Computed values

compound  space group  system  functional  C K-edge XANES first-peak cross section (BSE) [Mb]
KCOF3  P-3m1  -  the Bethe-Salpeter equation for an X-ray absorption spectrum (on r2SCAN's bands)  24.1
SiCO4  I-4  -  the Bethe-Salpeter equation for an X-ray absorption spectrum (on r2SCAN's bands)  26.5
Ba3Si4C2  I4/mcm  element: C  the Bethe-Salpeter equation for an X-ray absorption spectrum (on r2SCAN's bands)  3.90